DFT results

Task: estimate the r2SCAN result for tetragonal Cs$_2$AuAsI$_6$ [P4/mmm].
Answer: volume 40.5 Å³/atom